rVV10 run on tetragonal CoPt4Zn [P4/mmm] finished: isotropic aggregate V_P = 4.246 km s⁻¹, transverse sound velocity v_t of the polycrystalline aggregate = 2.114 km s⁻¹, Debye temperature Θ_D from the average sound velocity = 286.5 K
PET-OMat-S (machine-learned potential) run on MgTaCo2 [Fm-3m] finished: isotropic aggregate V_P = 5.239 km s⁻¹, transverse sound velocity v_t of the polycrystalline aggregate = 2.821 km s⁻¹, Debye temperature Θ_D from the average sound velocity = 392.3 K
SevenNet-l3i5 (machine-learned potential) run on cubic PuTe (plutonium telluride) [Pm-3m] finished: isotropic aggregate V_P = 2.853 km s⁻¹, transverse sound velocity v_t of the polycrystalline aggregate = 1.274 km s⁻¹, Debye temperature Θ_D from the average sound velocity = 141.7 K
SevenNet-l3i5 (machine-learned potential) run on cubic Pb2AlNbO6 [Fm-3m], keeping the Ba2AlNbO6 lattice finished: isotropic aggregate V_P = 5.317 km s⁻¹, transverse sound velocity v_t of the polycrystalline aggregate = 2.861 km s⁻¹, Debye temperature Θ_D from the average sound velocity = 402.9 K